La2MgTe4 (space group Fd-3m, no. 227)
functional: r2SCAN+rVV10
ΔH_f: -1.53 eV atom⁻¹

lithium aluminum selenide (LiAlSe2) (space group I-42d, no. 122)
functional: HSEsol
ΔH_f: -1.23 eV atom⁻¹

Ru2TeO6 (space group P4_2/mnm, no. 136)
functional: DFT (r2SCAN)
ΔH_f: -1.06 eV atom⁻¹

CuSi2 (space group Pmma, no. 51)
functional: DFT (r2SCAN)
ΔH_f: 0.01 eV atom⁻¹

Mo2Mn4Zn5Al2B2 (space group Cmmm, no. 65)
functional: DFT (r2SCAN)
ΔH_f: -0.22 eV atom⁻¹

Bi2MnSnS6 (space group C2/m)
functional: r2SCAN+rVV10
ΔH_f: -0.59 eV atom⁻¹

Ga2B (space group I4/mmm, no. 139)
functional: DFT (r2SCAN)
ΔH_f: 0.27 eV atom⁻¹

HfTaN3 (space group Cmcm, no. 63)
functional: DFT (r2SCAN)
ΔH_f: -1.52 eV atom⁻¹

Mg4SnO5 (space group I4/mmm, no. 139)
functional: r2SCAN+rVV10
ΔH_f: -2.66 eV atom⁻¹

La2WO5(O2) (space group P3, no. 143)
functional: r2SCAN+rVV10
ΔH_f: -2.94 eV atom⁻¹

Cu5Si2S (space group P-1, no. 2)
functional: DFT (r2SCAN)
ΔH_f: -0.15 eV atom⁻¹

Sc3Ti3Mn6Ge4Si2 (space group P-62m, no. 189)
functional: DFT (r2SCAN)
ΔH_f: -0.64 eV atom⁻¹

Sr4SiP4 (space group P-43n, no. 218)
functional: LAK
ΔH_f: -1.18 eV atom⁻¹

Li12Zn7CrSi4O24 (space group Pm, no. 6)
functional: DFT (r2SCAN)
ΔH_f: -2.29 eV atom⁻¹

ScIn5S4 (space group P2/m, no. 10)
functional: r2SCAN+rVV10
ΔH_f: -0.87 eV atom⁻¹

BaGa2TiO6 (space group R3m), no spin
functional: DFT (r2SCAN)
ΔH_f: -2.73 eV atom⁻¹